DFT results

cubic Dy2O3, substitutional B impurity at the O site by DD-RSH-CAM (remark: a further charge may be stable) => highest stable charge 5 e, lowest stable charge -3 e
monoclinic O2Zr (space group #14), Cl interstitial defect by r²SCAN with HSE06 band edges (remark: a lower state may be missing; a further charge may be stable) => highest stable charge 3 e, lowest stable charge -1 e
beta-N4Si3 (space group #176), substitutional Gd impurity at the Si site by r²SCAN with HSE06 band edges (remark: a further charge may be stable; this method missed its lab check) => highest stable charge 0.00 e, lowest stable charge -1 e
diamond cubic Si (space group Fd-3m), interstitial vanadium (V, which isn't a vacancy) by DD-RSH-CAM (remark: a lower state may be missing; a further charge may be stable; this method missed its lab check) => highest stable charge 2 e, lowest stable charge 0.00 e
rutile F2Mg, substitutional Y impurity at the Mg site by HSE06 (remark: a further charge may be stable; this method missed its lab check) => highest stable charge 1 e, lowest stable charge 0.00 e
free-standing single layer of 1T-HfS2 with one adsorbed titanium atom by HSE06 (remark: a further charge may be stable; a charge is only barely stable) => highest stable charge 2 e, lowest stable charge -1 e
2H-MoS2 (space group #194), substitutional Hf impurity at the Mo site by DD-RSH-CAM => highest stable charge 0.00 e, lowest stable charge -2 e
anatase O2Ti, substitutional Sr impurity at the Ti site by DD-RSH-CAM (remark: a further charge may be stable) => highest stable charge 0.00 e, lowest stable charge -2 e
rhombohedral FOY (space group #166), substitutional Ru impurity at the Y site by HSE06 (remark: a further charge may be stable) => highest stable charge 3 e, lowest stable charge -3 e
2H-WS2 (space group P63/mmc), Fe on W's site by HSE06 (remark: this method missed its lab check) => highest stable charge 0.00 e
HfO4Zr (space group #2), substitutional P impurity at the O site, an ordered alloy, on the 2i site with 1 Hf + 2 Zr + 1 O neighbours at a mean 2.20 Å by DD-RSH-CAM (remark: a further charge may be stable; this method missed its lab check) => highest stable charge 5 e, lowest stable charge -1 e
wurtzite InN, substitutional Ti impurity at the In site by HSE06 (remark: a further charge may be stable; this method missed its lab check) => highest stable charge 1 e, lowest stable charge 0.00 e
Al3N4Y (space group #8), substitutional Ta impurity at the Al site, an ordered alloy, on the 2a site with 4 N neighbours at a mean 1.95 Å by DD-RSH-CAM => highest stable charge 2 e
orthorhombic N5Ta3, Si interstitial defect by DD-RSH-CAM (remark: a further charge may be stable; a lower state may be missing; this method missed its lab check) => highest stable charge 4 e, lowest stable charge 0.00 e
bixbyite In2O3 (space group Ia-3), interstitial P by r²SCAN with HSE06 band edges (remark: a lower state may be missing; a further charge may be stable) => highest stable charge 5 e, lowest stable charge 0.00 e
Al7N8Sc (space group #8), substitutional Ru impurity at the Sc site, an ordered alloy by DD-RSH-CAM => highest stable charge 3 e, lowest stable charge -2 e
4H-CSi (space group #186), substitutional Y impurity at the C site, on the 2a site with 4 Si neighbours at a mean 1.89 Å by HSE06 (remark: a further charge may be stable; a charge may not be stable; not checked against measurements) => highest stable charge 5 e
zinc-blende AsIn (space group #216), substitutional P impurity at the In site by r²SCAN+rVV10 with HSE06 band edges (remark: a further charge may be stable; this method missed its lab check) => highest stable charge 2 e, lowest stable charge 1 e
diamond-cubic Ge, Cu on a lattice site by r²SCAN with HSE06 band edges (remark: a further charge may be stable; this method missed its lab check) => highest stable charge 0.00 e
α-GeTe (space group R3m), interstitial Li by r²SCAN+rVV10 with HSE06 band edges (remark: a lower state may be missing; this method missed its lab check) => highest stable charge 1 e, lowest stable charge 0.00 e
Pb2ZrTiO6 (space group R3m), P on Ti's site by DD-RSH-CAM (remark: this method missed its lab check) => highest stable charge 1 e, lowest stable charge -1 e
GeSi3 (space group #115), F interstitial defect, an ordered alloy by DD-RSH-CAM (remark: a lower state may be missing; this method missed its lab check) => highest stable charge 1 e, lowest stable charge -1 e
zinc-blende CdTe (space group #216), substitutional Cu impurity at the Cd site by r²SCAN+rVV10 with HSE06 band edges (remark: a further charge may be stable; this method missed its lab check) => highest stable charge 0.00 e, lowest stable charge -1 e
WO3 (space group P21/c), interstitial Zn by HSE06 (remark: a lower state may be missing; a further charge may be stable; this method missed its lab check) => highest stable charge 2 e, lowest stable charge 0.00 e